Calculated properties

compound & symmetry & method & volume per atom [Å³/atom] \\
\hline
MgSc$_{3}$O & No. 65 & PBEsol & 17.8 \\